Within HSE06 on r2SCAN+rVV10 geometries, an AbA-BaB-AbA-stacked MoSe2/WSe2/WSe2 heterotrilayer (bottom layer first) (sites labeled bottom to top, uppercase for anions and lowercase for cations, strained to the same lattice parameter) (remark: not checked against measurements) is found to have a theoretical electronic band gap of 1.54 eV.
Within RPBE on r2SCAN geometries, palladium replacing ruthenium at the fault corresponding to the peak of the [001](110) GSFE curve of cubic RuAl (Pm-3m) (remark: not checked against measurements; the reference site may not be converged; the straight path's top, though a path that relaxes sideways is lower) is found to have an E_seg at the site nearest the fault plane, negative for binding of 0.026 eV and a segregation energy at the lowest-energy site near the fault (negative = bound) of -0.013 eV.
the reaction CHCHO* → HCO* + CH* on W(110) was studied in harmonic transition-state theory on r2SCAN+rVV10//rev-vdW-DF2 (remark: the same calculation in rev-vdW-DF2 missed its lab check on barriers), where its log10(k_1/s⁻¹), forward step, T = 200 °C equals 6.9, its log10(k_1/s⁻¹), forward step, T = 300 °C equals 7.9, its log10(k_1/s⁻¹), forward step, T = 400 °C equals 8.7 and its common logarithm of the rate constant of the back reaction in s⁻¹ per site, at 300 °C and unit coverages equals -1.7.
the gas-phase reaction CoCp(CO)2 + Si(NH2)4 → Co(NHSi(NH2)3)(CO)2 + CpH (second reactant: a molecular model of an amino group; surface modeled: silicon nitride) was studied in ωB97M-V//ωB97X-D3(BJ) (remark: not checked against measurements; another of the model's groups binds in the highest saddle, which may lie too low), where its enthalpic barrier at 298 K from infinitely separated reactants along the triplet reaction path equals 128.0 kJ/mol.
Within HSE06 on r2SCAN+rVV10 geometries, polar orthorhombic (Pca21) ZrO2 with In on 12.5% of the cation sites and Ta on 12.5% of the cation sites (stress-free, one quasi-random Zr24In4Ta4O64 cell, lowest unconstrained path found for polarization reversal in 32 formula units) is found to have a theoretical electronic band gap (at the transition state) of 5.48 eV.
A Zn atom (bonded to 4 O; 2.29 Å from the defect) at interstitial H (charge +1; as a hydroxyl; nearest metals Zn at 2.3 Å, Ga at 2.4 Å, Ga at 2.7 Å, Zn at 2.9 Å and Zn at 3.1 Å) in non-crystalline In–Ga–Zn oxide with [In]:[Ga]:[Zn] = 1:1:2 was studied in HSE06 on r2SCAN geometries (remark: such values missed their lab check; a learned potential made the glass; includes a lasting rearrangement of the glass), where its ⁶⁷Zn C_Q equals -18.1 MHz.
Within r2SCAN with semicore states, a Ga atom (bonded to 4 O at 1.84 to 1.89 Å) in Ga2O3 in the amorphous state (defect-free quenched configuration #4) (remark: such values missed their lab check; a learned potential made the glass) is found to have a ⁷¹Ga QCC (C_Q) of -9.2 MHz.
Within r2SCAN+rVV10//rev-vdW-DF2, the reaction CH* → C* + H* on Si-terminated PtSi(011) (axes b < a < c) (remark: the same calculation in rev-vdW-DF2 missed its lab check; the surface itself rearranges) is found to have a reaction barrier measured from the adsorbed reactant of 2.27 eV.
the dissociation step *CH2CH(CH)O → *CH2CHO + *CH on the (111) facet of Ir was studied in harmonic transition-state theory on optB88-vdW//rev-vdW-DF2 (remark: the same calculation in rev-vdW-DF2 missed its lab check on barriers), where its log10(k_1/s⁻¹), forward step, T = 200 °C equals 8.8, its log10(k_1/s⁻¹), forward step, T = 300 °C equals 9.5, its log10(k_1/s⁻¹), forward step, T = 400 °C equals 10.1 and its common logarithm of the rate constant of the back reaction in s⁻¹ per site, at 300 °C and unit coverages equals -0.4.
Within HSE06 at r2SCAN's lattice, interstitial Si in zinc-blende SiGe (F-43m) (an ordered alloy, charge +2, Td symmetry, local vibrational mode: the 2nd highest of 2 found about its light atoms, mostly of atoms other than the defect's Si, 3-fold degenerate, in a phonon gap) (remark: its lab check passed, but had no case like this; further local modes may be missing) is found to have a vibrational wavenumber in the harmonic approximation using a cell with 64 sites and a single k point of 335 cm-1.
Within PBE0-D3(BJ), the gas-phase reaction MoCl4(OH) → MoCl4 + OH is found to have a Mo-O bond length to the leaving ligand in the reactant of 1.846 angstrom, a total bond order to the leaving ligand (Wiberg-Mayer analysis) of 1.06, a relaxed stretching force constant of the bond being broken of 344 N/m, a q_Bader(leaving ligand) in the reactant of -0.42 e and a non-ZPE-corrected dissociation energy to fragments in their unrelaxed geometries of 363 kJ/mol.
Pt at the Ga position in monoclinic InGaZnO4 (P2/m) (cation-ordered structure, total magnetic moment 1 μB for q = 0 and 0 μB for q = -1) was studied in r²SCAN, where its offset ΔQ of the potential energy curve minima for charge states 0 and -1 equals 3.37 amu^½ Å and its peak atomic displacement for the 0/-1 charge-state pair equals 0.32 angstrom.
Within rev-vdW-DF2, Co(tmeda) adsorbed on Si-terminated CoSi2(111) (tmeda: tetramethylethylenediamine) is found to have a q_ads (Bader) of 0.08 e, a work function shift on adsorption at 1 adsorbate per 1.12 nm² of -1.87 eV and a highest harmonic vibrational frequency of the adsorbate of 3050 cm-1.
Within r2SCAN+rVV10, the reaction SiMe3(NMe2) → SiMe3* + NMe2* (SiMe3(NMe2) = (dimethylamino)trimethylsilane) on clean copper (111) surface (simulation cell cross-section 0.88 nm²) (remark: this method missed its lab check on barriers) is found to have a ΔE‡ (from the adsorbed state) of 1.80 eV and a ΔE_TS (vs. separated reactants) of 0.87 eV.
[Ru(C2H6O2)(H2O)4]³⁺ in aqueous solution (octahedral, doublet, ligand bound by 2 alcohol OH, protonated at coordinated alcohol O ×2; ligand, in any protonation state: ethylene glycol) was studied in B3LYP-D4/C-PCM with 12 explicit outer waters, where its mean bond length from Ru to the ligand's alcohol OH equals 2.055 Å, its mean bond length ⟨Ru–O_w⟩ equals 2.052 angstrom, its number of H-bonds donated to outer-shell waters equals 10 and its count of accepted hydrogen bonds from outer-sphere water equals 2.
An ordered monolayer of the phosphonic acid C6H7O3P (R-PO(OH)2 → RPO3H* + H*, R = phenyl, H* on a surface anion) on bare (001)-oriented monoclinic WO3 surface was studied in optB88-vdW on rev-vdW-DF2 geometries (remark: this kind of calculation missed its lab check; at one density or more, protons moved, so the layer isn't quite the equation's product), where its optimal packing density in terms of energy per molecule, comparing 1.84 and 3.69 equals 3.69 molecules/nm².
Within rev-vdW-DF2 on r2SCAN+rVV10 geometries, one CH4 molecule in amorphous SiOCN with 11% H (modelled as Si40O40N18C10H14) (at one cell's bottleneck, in a ring of 8 Si, 1 C, 2 N and 5 O atoms, centred 2.04 Å from the nearest atom of the undisturbed glass, closest contact H to H 1.89 Å) (remark: not checked against measurements; the glass is a bond-switching model) is found to have a permeation energy barrier ΔE_perm (top of the easiest pathway through the glass, with the free gas as zero) of 0.64 eV and a bottleneck energy of the easiest diffusion path through the glass, relative to the most stable site of 0.95 eV.
Within ωB97X-D3(BJ), the transition state of the gas-phase ligand exchange Ir(acac)(CO)2 + Al(CH3)2Cl → IrCl(CO)2 + Al(acac)(CH3)2 (singlet path, step 2 of 2; acac: acetylacetonate) is found to have a d(Al–O) for the bond formed by the reaction of 1.85 angstrom and a Mayer bond order of the Al–O bond formed in the reaction of 0.77.
interstitial H near the interface of amorphous HfO2 on amorphous In3GaZn2O8 (3.0 Å into the amorphous In3GaZn2O8 from interface 1, bonded to 1 O at charge +1, bonded to 1 Ga + 1 In at charge -1) was studied in TASK (remark: one site in one model; one charge is only metastable; the glass itself may hold the carrier; the same calculation in HSE06 missed its lab check), where its ε(+1/-1) − E_VBM, a-In3GaZn2O8 equals 2.28 eV.
gaseous PH2F⁺ (doublet, cation of: fluorophosphine) was studied in ωB97X-D3(BJ), where its distance from central P to ligand H equals 1.409 angstrom, its P–F separation equals 1.523 angstrom, its F–P–H valence angle equals 108 ° and its angle between two P–H bonds equals 114 °.
acac/Mo(111) (1.55 nm² cell, acac: acetylacetonate) was studied in rev-vdW-DF2, where its electron work function at a surface coverage of 0.6 nm⁻² equals 4.00 eV, its Δq_Bader per adsorbate (mean, negative for electron gain) at 0.6 nm⁻² equals -1.65 e, its electron work function at a surface coverage of 1.9 nm⁻² equals 3.16 eV, its Δq_Bader per adsorbate (mean, negative for electron gain) at 1.9 nm⁻² equals -1.65 e, its electron work function at a surface coverage of 2.6 nm⁻² equals 3.24 eV and its Δq_Bader per adsorbate (mean, negative for electron gain) at 2.6 nm⁻² equals -1.47 e.
Within r2SCAN-D4//ωB97X-D3(BJ), the gas-phase ion-pair formation e⁻ + SnMe2(tBu) → SnMe(tBu)⁺ + CH3⁻ + e⁻ (remark: not checked against measurements) is found to have a thermochemical onset at 0 K of 8.75 eV.
Within HSE, wurtzite GaN co-doped with Zn (25% of cation sites) and W (8.33% of cation sites) (fully relaxed Ga32Zn12W4N48 supercell, one special quasi-random structure) (remark: not checked against measurements) is found to have a lattice parameter a of 3.236 angstrom and a lattice parameter c of 5.234 angstrom.
SrHfO3 crystallized in a perovskite lattice ((111) film at 0% biaxial strain, space group Pnma, pseudocubic axes a ≤ b ≤ c) was studied in GGA-PBEsol (remark: not checked against measurements), where its lattice parameter a equals 4.063 angstrom, its unit cell parameter b equals 4.078 angstrom, its c equals 4.078 angstrom, its V_cell/Z equals 67.58 Å3, its average cation–anion–cation bond angle between linked octahedra equals 156.5 ° and its maximum deviation of the cell angles from 90° equals 0.2 °.